| formula | symmetry | method | result |
|---|---|---|---|
| ScZn5 | P6/mmm | r2SCAN meta-GGA | absorption cross section per particle volume (C_abs/V) for a small sphere immersed in water, 400 to 700 nm 12 μm²/μm³; absorption cross section per particle volume (C_abs/V) for a small sphere immersed in water, 700 to 1350 nm 6.2 μm²/μm³ |
| francium gallium germanide (FrGaGe) | No. 187 | r2SCAN meta-GGA | ΔHf -0.20 eV atom⁻¹ |
| Hf2NiSn intermetallic | No. 11 | r2SCAN meta-GGA | energy width ΔE of the hyperbolic window 0.00 eV; mean ε2 over 800–2500 nm (interband only, no Drude term) 33 |
| CsRhCdH6 | P312 | r2SCAN meta-GGA | minimum rhodium–hydrogen bond distance d_min 1.65 Å; minimum cadmium–hydrogen bond distance d_min 2.10 Å; minimum cesium–hydrogen bond distance d_min 2.86 Å |
| CaRh6Sn3Si | P-6m2 | r2SCAN meta-GGA | bare Drude plasma energy 3.22 eV; lowest of the three principal unscreened plasma energies 3.00 eV; lowest plasmon energy ħω_pl 15.94 eV; plasmonic quality factor −ε1/ε2 at 633 nm 0.04; fraction of incident sunlight absorbed by an opaque specimen 43 %; visible transmittance T_vis at a film thickness of 10 nm 25 % |
| cesium cadmium zinc phosphide (Cs2CdZnP2) | No. 72 | r²SCAN+rVV10 | cell volume per atom 27.4 Å3/atom |
| strontium nickel rhodium antimonide (SrNiRhSb2) | No. 129 | r2SCAN meta-GGA | absorption cross section per particle volume (C_abs/V) for a small sphere immersed in water, 400 to 700 nm 29 μm²/μm³; absorption cross section per particle volume (C_abs/V) for a small sphere immersed in water, 700 to 1350 nm 7.9 μm²/μm³ |
| Ba2Pt3AgZn4 | P-4m2 | r2SCAN meta-GGA | reflectance at a wavelength of 450 nm 50 %; reflectance at a wavelength of 550 nm 53 %; reflectance at a wavelength of 633 nm 60 %; reflectance at a wavelength of 650 nm 62 % |